Calculated properties

Formula & Symmetry & System & Theory & Remark & top zone-centre optical mode [1/cm] \\
\hline
NbOClBr$_{2}$ & C2, #5 & -0.8% axial strain in the [100] direction & HSE06+D3(BJ) & without LO-TO splitting & 699 \\
Ag$_{2}$SeI$_{4}$ & I4/m, #87 & - & optB88-vdW & without LO-TO splitting & 136 \\
Ir$_{3}$Nb$_{2}$Mg & P4/mmm, #123 & - & PET-OMat-S (machine-learned potential) & without LO-TO splitting & 309 \\
Sr2RuGa & R3m & +1.5% biaxial strain in the (0001) plane & PET-MAD-S 1.6 (machine-learned potential) & without LO-TO splitting & 214 \\
Zn$_{3}$HgTeSe$_{3}$ & Pm, #6 & - & PET-MAD-S 1.6 (machine-learned potential) & without LO-TO splitting & 215 \\
Zn$_{4}$MgSSe$_{4}$ & I$\bar{4}$m2, #119 & - & r2SCAN & without LO-TO splitting & 347 \\
Mg$_{2}$SrAs$_{2}$ & I4/mmm, #139 & - & PET-MAD-S 1.6 (machine-learned potential) & without LO-TO splitting & 325 \\
Ge$_{2}$Sb$_{2}$Se$_{5}$ & R3m, #160 & - & rVV10 & without LO-TO splitting & 205 \\
AgMoFr$_{2}$Br$_{6}$ & Fm$\bar{3}$m, #225 & - & PBEsol & without LO-TO splitting & 210 \\
Ba$_{5}$Sb$_{2}$OS & P4/mmm, #123 & - & PBEsol & without LO-TO splitting & 256 \\
AlGa$_{2}$YAs$_{4}$ & I$\bar{4}$2m, #121 & - & PET-OMAD-S (machine-learned potential) & without LO-TO splitting & 335 \\
Zn$_{2}$Si & Fm$\bar{3}$m, #225 & - & HSE06 & without LO-TO splitting & 231 \\
Mo$_{2}$CdMgN$_{4}$ & P$\bar{3}$m1, #164 & - & PET-OMat-S (machine-learned potential) & without LO-TO splitting & 715 \\
BiMgSbF$_{12}$ & P1, #1 & - & HSE06+D3(BJ) & without LO-TO splitting & 709 \\
Co4Ni4AsP3 & I4mm & at 5 GPa & PET-OMAD-S (machine-learned potential) & without LO-TO splitting & 495 \\
Ni$_{2}$Pt$_{2}$Mo & C2/m, #12 & - & HSE06 & without LO-TO splitting & 224 \\
Co$_{4}$NiTa & F$\bar{4}$3m, #216 & - & EAM (force field) & without LO-TO splitting & 468 \\
TaW2Mo & F-43m & - & LDA & without LO-TO splitting & 232 \\
GaLuTe$_{3}$ & Cmc2$_{1}$, #36 & fixed ScGaTe$_{3}$ cell & r²SCAN+D3(BJ) & without LO-TO splitting & 233 \\
HfSc$_{2}$PbO$_{6}$ & R3, #146 & - & MACE-MPA-0 (machine-learned potential) & without LO-TO splitting & 611 \\
Sr4MgCdP2As2 & Pm & - & r2SCAN & without LO-TO splitting & 323 \\
In$_{2}$ZnLaAl & I4mm, #107 & - & HSE06 & without LO-TO splitting & 335 \\
AgAuTa & P4/nmm, #129 & - & PET-OMat-S (machine-learned potential) & without LO-TO splitting & 179 \\
PtBaCs$_{2}$O$_{4}$ & I$\bar{4}$m2, #119 & - & r2SCAN & without LO-TO splitting & 684 \\